compound  space group  system  functional  calculated band-gap energy [eV]
CuGe4Se3Te2  I4mm  under an applied pressure of 3 GPa  r²SCAN+rVV10  0.00